{"compound": "3C-SiC", "space_group": "F-43m", "system": "F on C's site, 3C polytype, charge +2, spin 1/2, about C3v symmetry, nucleus: C with 4 Si at 1.87 to 1.89 Å, 3.57 Å from the atom with the most spin, mean of 3 alike", "method": "hybrid DFT (HSE06)", "remark": "probably depends on the cell's size", "isotropic ¹³C hyperfine coupling a [MHz]": 11.9, "axial ¹³C hyperfine coupling b (A∥ = a + 2b) [MHz]": 0.07, "net spin on the atom (in its Voronoi cell) [electrons]": 0.002, "net s spin on the atom (in its PAW sphere) [electrons]": 0.002}